Crystal & Space group & System & Functional & Remark & Residual resistivity [μΩ cm] & Residual resistivity per defect concentration [μΩ cm per % of sites] \\
\hline
IrAl & Pm$\bar{3}$m & randomly distributed Ti_Al substitutional defects, concentration 6% on the aluminum sublattice, 2.8 per 100 sites overall, frozen ions, orientationally averaged & PBEsol + Kubo-Greenwood & the extrapolation to zero broadening is over 20% unsure; spin-orbit coupling, which is left out, would probably raise it & 44.5 & 16 \\